First-principles data

hybrid DFT (HSE06) gives InGa4Al3N8 (indium gallium aluminum nitride) [R3m, No. 160] a mean electron mass of 0.29 m_e.